Crystal	Space group	Functional	Permittivity at 633 nm (ε1)	Permittivity at 633 nm (ε2)
Ba2BiGe3Zn4	P-4m2, no. 115	r2SCAN	9.2	21
AsHfNi	Pnma, no. 62	r2SCAN	6.4	20
Ag2LaZn	Fm-3m, no. 225	r2SCAN	-11	12
Au3CuZn	C2/c, no. 15	r2SCAN	-15	3.8
Ni12Sb3Si	P4/mmm, no. 123	r2SCAN	-11	22
CaGeRhSi2	I4mm, no. 107	r2SCAN	-7.2	14
B2Ru5Zr3	P4/mbm, no. 127	r2SCAN	17	21
NiAs-type FeN	P63/mmc	r2SCAN	-5.3	22
Ga6LaRu	P4/mmm, no. 123	r2SCAN	-0.75	17
Cr3Si2V3	R32, no. 155	r2SCAN	0.43	39
Pd12Ti3Zn	P4/mmm, no. 123	r2SCAN	-5.5	46
CuNb2Zn	P4/mmm, no. 123	r2SCAN	2.8	19
MgRh4Zn8	I4/mmm, no. 139	r2SCAN	-4.3	8.5
rock salt erbium antimonide	-	r2SCAN+rVV10	8.4	12
InZrSe2	P-3m1	r2SCAN+rVV10	8.0	8.4
NPdTi2V	P4/mmm, no. 123	r2SCAN	2.6	27
LaPtYZn	Amm2, no. 38	r2SCAN	-8.7	12
GePd8Ti2	Immm, no. 71	r2SCAN	9.2	31
Ca2Ni6YZn9	P6/mmm, no. 191	r2SCAN	-5.5	16
Ag2GePd6	P-62m, no. 189	r2SCAN	-7.4	18
InPt2Sn	P-6m2, no. 187	r2SCAN	-10	11
CoInLa2Sn	P4/mmm, no. 123	r2SCAN	3.7	17
NiPtScZr	F-43m, no. 216	r2SCAN	-2.3	10
Nb6O	C2/m, no. 12	r2SCAN	-1.6	27